1. Bi2Ru2O7 [Fd-3m], (100) surface, ending in half a plane of Bi2Ru2 over O: r2SCAN perpendicular relaxation of the outermost bismuth atoms away from the slab's central plane -0.28 Å, perpendicular relaxation of the outermost ruthenium atoms away from the slab's central plane -0.48 Å
2. MgCu4In [F-43m, no. 216], (1 1 0) surface, terminated by half a plane of Cu over MgCu2In: r2SCAN perpendicular relaxation of the outermost copper atoms away from the slab's central plane -0.26 Å
3. MnPdTeO6 [P-31c, no. 163], (0001) surface, terminated by half a plane of Mn over 3 O: r²SCAN+U perpendicular relaxation of the outermost manganese atoms away from the slab's central plane -0.86 Å
4. CdI2-type germanium diiodide, (10-11) surface, terminated by I over Ge: r²SCAN+rVV10 perpendicular relaxation of the outermost iodine atoms away from the slab's central plane -0.01 Å
5. BaLaAgTe2S [Cmcm, no. 63], (0 1 1) surface, terminated by Ag over Te: r²SCAN+rVV10 perpendicular relaxation of the outermost silver atoms away from the slab's central plane -0.34 Å
6. NiAs-type AlAs [P63/mmc], (10-11) surface, ending in half a plane of Al over As: r2SCAN perpendicular relaxation of the outermost aluminum atoms away from the slab's central plane -0.96 Å
7. alpha-hafnium oxide phosphate, (2 0 -1) surface, terminated by O over O and P: r2SCAN perpendicular relaxation of the outermost oxygen atoms away from the slab's central plane -0.01 Å
8. TiCuSi [Pnma, no. 62], (2 1 0) surface, terminated by Si over Ti: r2SCAN perpendicular relaxation of the outermost silicon atoms away from the slab's central plane 0.01 Å
9. Zr6GaC4 [Cmcm], (010) surface, ending in 2 Zr over Ga: r2SCAN perpendicular relaxation of the outermost zirconium atoms away from the slab's central plane -0.22 Å
10. Sc2TiRh5B2 [P4/mbm, no. 127], (3 1 1) surface, terminated by half a plane of Rh over ScRhB: r2SCAN perpendicular relaxation of the outermost rhodium atoms away from the slab's central plane -0.36 Å
11. barium iron tantalate [Fm-3m, no. 225], (1 0 0) surface, terminated by half a plane of Ba2O2 over FeTaO4: r²SCAN+U perpendicular relaxation of the outermost oxygen atoms away from the slab's central plane 0.02 Å, perpendicular relaxation of the outermost barium atoms away from the slab's central plane -0.16 Å
12. La2NiO4 [Cmce, no. 64], (0 0 1) surface, terminated by half a plane of O over O: r²SCAN+U perpendicular relaxation of the outermost oxygen atoms away from the slab's central plane -0.33 Å
13. barium diselenite [P21/c, no. 14], (0 1 1) surface, terminated by half a plane of O over Se, O, O, Se, half a plane of O and O: r2SCAN perpendicular relaxation of the outermost oxygen atoms away from the slab's central plane -0.84 Å
14. ScNi2Si2 [I4/mmm, no. 139], (0 0 1) surface, terminated by half a plane of Sc over Si: r2SCAN perpendicular relaxation of the outermost scandium atoms away from the slab's central plane -0.42 Å
15. AlIrO4 [Cmmm, no. 65], (1 0 0) surface, terminated by O over AlIrO2: r2SCAN perpendicular relaxation of the outermost oxygen atoms away from the slab's central plane 0.07 Å
16. BiScMoO6 [P-31c], (11-24) surface, ending in O over O and BiScMoO2: r2SCAN perpendicular relaxation of the outermost oxygen atoms away from the slab's central plane 0.63 Å
17. Ru2O5 [C2/c, no. 15], (1 0 0) surface, terminated by half a plane of O over O and Ru: r2SCAN perpendicular relaxation of the outermost oxygen atoms away from the slab's central plane -0.06 Å
18. forsterite (magnesium orthosilicate) [Pnma, no. 62], (1 0 0) surface, terminated by Mg over 2 O: r2SCAN perpendicular relaxation of the outermost magnesium atoms away from the slab's central plane -0.40 Å
19. MgZnCoF6 [P-31c, no. 163], (10-12) surface, terminated by 2 F over 2 F and ZnCo: r²SCAN+U perpendicular relaxation of the outermost fluorine atoms away from the slab's central plane -0.06 Å
20. Y2IrSi2 [C2/m, no. 12], (2 0 -1) surface, terminated by Y over YSi: r2SCAN perpendicular relaxation of the outermost yttrium atoms away from the slab's central plane -0.03 Å
21. chalcopyrite InGaAs2, (1 0 1) surface, terminated by half a plane of As over Ga: r²SCAN+rVV10 perpendicular relaxation of the outermost arsenic atoms away from the slab's central plane -0.18 Å
22. B2 YMg [Pm-3m, no. 221], (1 1 0) surface, terminated by YMg over YMg: r2SCAN perpendicular relaxation of the outermost yttrium atoms away from the slab's central plane -0.15 Å, perpendicular relaxation of the outermost magnesium atoms away from the slab's central plane 0.03 Å
23. La5Ru2Sn [I4/mcm, no. 140], (0 0 1) surface, terminated by half a plane of Sn over 2 La: r2SCAN perpendicular relaxation of the outermost tin atoms away from the slab's central plane -0.13 Å
24. Bi5Cu4S10 [C2/m, no. 12], (2 0 -1) surface, terminated by S over Bi: r2SCAN perpendicular relaxation of the outermost sulfur atoms away from the slab's central plane 0.41 Å
25. SnGeF6 [Fm-3m, no. 225], (1 0 0) surface, terminated by F over SnGeF4: r2SCAN perpendicular relaxation of the outermost fluorine atoms away from the slab's central plane -0.29 Å
26. CrNiB3 [Cmcm, no. 63], (1 0 0) surface, terminated by CrNiB3 over CrNiB3: r2SCAN perpendicular relaxation of the outermost chromium atoms away from the slab's central plane -0.02 Å, perpendicular relaxation of the outermost nickel atoms away from the slab's central plane -0.24 Å
27. Ni3Cu [R-3m, no. 166], (10-14) surface, terminated by Ni3Cu over Ni3Cu: r2SCAN perpendicular relaxation of the outermost nickel atoms away from the slab's central plane -0.04 Å, perpendicular relaxation of the outermost copper atoms away from the slab's central plane 0.06 Å
28. LiSr2NH2 [Pnma], (001) surface, ending in H (out of LiH) over Li (out of LiH) and Sr: r2SCAN perpendicular relaxation of the outermost hydrogen atoms away from the slab's central plane -0.35 Å
29. natrochalcite-type NaCo2Mo2O10H3, (0 0 1) surface, terminated by O over half a plane of Na and Mo: r²SCAN+U perpendicular relaxation of the outermost oxygen atoms away from the slab's central plane -0.01 Å
30. EuSn [Cmcm, no. 63], (1 1 0) surface, terminated by Eu over Sn: r2SCAN perpendicular relaxation of the outermost europium atoms away from the slab's central plane -0.25 Å
31. Mg8Rh2Pd [C2/m, no. 12], (1 1 -1) surface, terminated by Mg over Mg and Mg: r2SCAN perpendicular relaxation of the outermost magnesium atoms away from the slab's central plane -0.24 Å
32. Fe(SeO3)F [P21/c], (001) surface, ending in O over Se: r²SCAN+U perpendicular relaxation of the outermost oxygen atoms away from the slab's central plane -0.99 Å